Calculated properties

| Crystal | Case | Functional | Remark | Result |
|---|---|---|---|---|
| interstitial H in amorphous Ga-Sn oxide (Ga:Sn = 1:1) | charge +1, as a hydroxyl whose O is bonded to Ga at 1.86 Å, Sn at 2.09 Å, with the next O 1.6 Å from H | r2SCAN | a learned potential made the glass; this method's wavenumbers just missed their lab check | ω(O-H), harmonic stretch 2816 cm-1; oxygen–hydrogen bond length 1.012 angstrom; Bader charge of H 0.63 e |
| H interstitial in amorphous In-Ga-O (In:Ga = 1:5) | charge +1, as a hydroxyl whose O is bonded to Ga at 1.84 Å, Ga at 1.89 Å, with the next O 1.52 Å from H | r2SCAN | a learned potential made the glass; this method's wavenumbers just missed their lab check | ω(O-H), harmonic stretch 2541 cm-1; oxygen–hydrogen bond length 1.027 angstrom |
| H interstitial in amorphous In-Ti-O (In:Ti = 5:1) | charge +1, as a hydroxyl whose O is bonded to Ti at 1.98 Å, In at 2.07 Å, with the next O 1.99 Å from H | r2SCAN | a learned potential made the glass; this method's wavenumbers just missed their lab check | ω(O-H), harmonic stretch 3472 cm-1; oxygen–hydrogen bond length 0.979 angstrom; Bader charge of H 0.63 e |
| H interstitial in amorphous In-Y-O (In:Y = 5:1) | charge +1, as a hydroxyl whose O is bonded to In at 2.18 Å, In at 2.28 Å, In at 2.34 Å, with the next O 1.47 Å from H | r2SCAN | a learned potential made the glass; this method's wavenumbers just missed their lab check | ω(O-H), harmonic stretch 2399 cm-1; oxygen–hydrogen bond length 1.031 angstrom; Bader charge of H 0.62 e |
| H_i defect in amorphous In-Sn-Zn oxide, cation ratio In:Sn:Zn = 1:1:1 | charge -1, as a hydroxyl whose O is bonded to Sn at 2.08 Å, Sn at 2.09 Å, with the next O 1.63 Å from H | r2SCAN | a learned potential made the glass; this method's wavenumbers just missed their lab check | ω(O-H), harmonic stretch 2780 cm-1; oxygen–hydrogen bond length 1.013 angstrom; Bader charge of H 0.62 e |
| H_i defect in amorphous In-W-Zn oxide, cation ratio In:W:Zn = 3:1:2 | charge +1, as a hydroxyl whose O is bonded to In at 2.12 Å, In at 2.31 Å, In at 2.43 Å, with the next O 2.36 Å from H | r2SCAN | a learned potential made the glass; this method's wavenumbers just missed their lab check | ω(O-H), harmonic stretch 3620 cm-1; oxygen–hydrogen bond length 0.972 angstrom; Bader charge of H 0.58 e |
| H_i defect in amorphous In-Al-Zn oxide, cation ratio In:Al:Zn = 3:1:2 | charge +1, as a hydroxyl whose O is bonded to Zn at 2.00 Å, In at 2.27 Å, In at 2.37 Å, with the next O 2.04 Å from H | r2SCAN | a learned potential made the glass; this method's wavenumbers just missed their lab check | ω(O-H), harmonic stretch 3496 cm-1; oxygen–hydrogen bond length 0.978 angstrom; Bader charge of H 0.59 e |
| H interstitial in amorphous Sn-Zn-O (Sn:Zn = 2:1) | charge -1, as a hydroxyl whose O is bonded to Zn at 1.98 Å, Sn at 2.05 Å, with the next O 1.77 Å from H | r2SCAN | a learned potential made the glass; this method's wavenumbers just missed their lab check | ω(O-H), harmonic stretch 3191 cm-1; oxygen–hydrogen bond length 0.994 angstrom; Bader charge of H 0.63 e |
| H interstitial in amorphous Sn-Zn-O (Sn:Zn = 1:1) | charge -1, as a hydroxyl whose O is bonded to Zn at 2.02 Å, Zn at 2.05 Å, Zn at 2.30 Å, with the next O 1.81 Å from H | r2SCAN | a learned potential made the glass; this method's wavenumbers just missed their lab check | ω(O-H), harmonic stretch 3435 cm-1; oxygen–hydrogen bond length 0.978 angstrom; Bader charge of H 0.58 e |
| interstitial H in amorphous In-Hf-Zn oxide (In:Hf:Zn = 3:1:2) | charge +1, as a hydroxyl whose O is bonded to Zn at 2.01 Å, Zn at 2.02 Å, Zn at 2.09 Å, with the next O 2.61 Å from H | r2SCAN | a learned potential made the glass; this method's wavenumbers just missed their lab check | ω(O-H), harmonic stretch 3693 cm-1; oxygen–hydrogen bond length 0.969 angstrom; Bader charge of H 0.58 e |
| interstitial H in amorphous In-Sb oxide (In:Sb = 5:1) | charge -1, as a hydroxyl whose O is bonded to Sb at 2.01 Å, Sb at 2.25 Å, with the next O 1.47 Å from H | r2SCAN | a learned potential made the glass; this method's wavenumbers just missed their lab check | ω(O-H), harmonic stretch 2588 cm-1; oxygen–hydrogen bond length 1.025 angstrom; Bader charge of H 0.64 e |
| interstitial H in amorphous In-Sc oxide (In:Sc = 5:1) | charge +1, as a hydroxyl whose O is bonded to In at 2.17 Å, In at 2.25 Å, Sc at 2.39 Å, with the next O 2.14 Å from H | r2SCAN | a learned potential made the glass; this method's wavenumbers just missed their lab check | ω(O-H), harmonic stretch 3540 cm-1; oxygen–hydrogen bond length 0.977 angstrom; Bader charge of H 0.60 e |